First-principles data

| crystal | space group | system | functional | density-of-states mass of the holes by G0W0 [mₑ] |
|---|---|---|---|---|
| orthorhombic Na2AuAs | Cmcm, no. 63 | start: r²SCAN, carriers: holes | G0W0 from r²SCAN, with spin-orbit coupling where it matters, at 300 K | 1.48 |
| rhombohedral NaInSe2 | R-3m, no. 166 | - | G0W0 from r²SCAN, with spin-orbit coupling where it matters, at 300 K | 1.31 |